| Formula | Case | Functional | Remark | Result |
|---|---|---|---|---|
| α-cristobalite SiO2(101) with 4.9 F per nm² | ligand transfer F* + Htfac → tfac* + HF (tfac = trifluoroacetylacetonate), which hands tfac to a top Si atom (originally bonded to 3 O and 1 F), 1.63 nm² cell | transition-state theory on r2SCAN+rVV10 | this method missed its lab check on barriers; the products lie above the transition state | log10(rate/s⁻¹) per free site, from the gas at 1 Torr and 150 °C -8.8; log10(rate/s⁻¹) per free site, from the gas at 1 Torr and 250 °C -7.2; log10(rate/s⁻¹) per free site, from the gas at 1 Torr and 350 °C -6.1; log10 k_ads→TS (s⁻¹) at 150 °C, adsorbed state as reactant -2.6; log10 k_ads→TS (s⁻¹) at 250 °C, adsorbed state as reactant 0.1; log10 k_ads→TS (s⁻¹) at 350 °C, adsorbed state as reactant 1.9 |
| Si0.5Ge0.5(100), with OH on each dimer's Si and H on its Ge, on alternate sides of the row | etch step (*GeH)(*Si)2Si(OH) + H2O(g) → (*Si)2Si(OH)2 + *GeH2 (H2O breaking the Si-Ge dimer bond), at a site where one Si atom starts bonded to O at 1.66, Si at 2.35, Si at 2.37, Ge at 2.47 Å, 1.22 nm² cell | transition-state theory on rev-vdW-DF2//r2SCAN+rVV10 | r2SCAN+rVV10 missed its lab check on barriers; one random arrangement of the alloy | log10(rate/s⁻¹) per free site, from the gas at 1 Torr and 25 °C -9.9; log10(rate/s⁻¹) per free site, from the gas at 1 Torr and 250 °C -4.7; log10(rate/s⁻¹) per free site, from the gas at 1 Torr and 600 °C -1.8; log10 k_ads→TS (s⁻¹) at 25 °C, adsorbed state as reactant -8.8; log10 k_ads→TS (s⁻¹) at 250 °C, adsorbed state as reactant 0.2; log10 k_ads→TS (s⁻¹) at 600 °C, adsorbed state as reactant 4.9 |
| (0001) surface of β-Si3N4 covered with NH2 (6.0 nm⁻²) and NH (6.0 nm⁻²) | reaction Al-N-H* + AlMe3 → Al-N-AlMe2* + CH4 (next cycle's ligand exchange; following N-H* + AlMe3 → N-AlMe2* + CH4 and then N-AlMe2* + NH3 → N-AlMe(NH2)* + CH4 and then N-AlMe(NH2)* + NH3 → N-Al(NH2)2* + CH4; the grafted Al is bonded to one N and two NH2 of the surface), simulation box cross-sectional area: 1.50 nm2 | transition-state theory on r2SCAN+rVV10 | this method missed its lab check on barriers; other bonds change too | log10(r/s⁻¹) per free site from the gas at 1 Torr and 400 °C 4.3; log10 surface reaction rate constant (s⁻¹, from the adsorbed state, 100 °C) -1.6; log10 surface reaction rate constant (s⁻¹, from the adsorbed state, 200 °C) 1.4; log10 surface reaction rate constant (s⁻¹, from the adsorbed state, 300 °C) 3.4; log10 surface reaction rate constant (s⁻¹, from the adsorbed state, 400 °C) 4.7 |
| H-terminated Ge(100)-(2×1) with one H per dimer atom | reaction Ge-H* + SiH2Cl2 → Ge-SiH2Cl* + HCl (ligand exchange on a hydrogen-ended surface), slab model with a 1.28 nm² lateral cell | transition-state theory on ωB97M-V//r2SCAN+rVV10 with a CCSD(T) cluster correction | not checked against measurements | log10(rate/s⁻¹) per free site from the gas at 1 Torr, 100 °C -19.8; log10(rate/s⁻¹) per free site from the gas at 1 Torr, 200 °C -15.2; log10(rate/s⁻¹) per free site from the gas at 1 Torr, 300 °C -12.1; log10(rate/s⁻¹) per free site from the gas at 1 Torr, 400 °C -10.0; log10 k_ads→TS (k in s⁻¹) at 100 °C -12.9; log10 k_ads→TS (k in s⁻¹) at 200 °C -7.5 |
| Si(100)-(2×1), with one F on each dimer atom | etch step (*Si)2(*SiF)SiF + CF3(g) → (*Si)(*SiF)SiF(CF3) + *Si• (CF3• breaking the Si-Si back bond), 1.18 nm² cell | transition-state theory on HSE06-D3(BJ)//r2SCAN+rVV10 | this method missed its lab check on barriers; a lower path may exist; for an etchant aimed at that atom, though a free one may go elsewhere; semilocal DFT tends to lower or remove radicals' barriers | log10(r/s⁻¹) for barrier crossing per vacant site from the gas at 1 Torr and 25 °C -6.9; log10(r/s⁻¹) for barrier crossing per vacant site from the gas at 1 Torr and 250 °C -3.3; log10(r/s⁻¹) for barrier crossing per vacant site from the gas at 1 Torr and 600 °C -1.2; log10 of the elementary-step rate constant in s⁻¹ from the adsorbed state at T = 25 °C 1.7; log10 of the elementary-step rate constant in s⁻¹ from the adsorbed state at T = 250 °C 6.0 |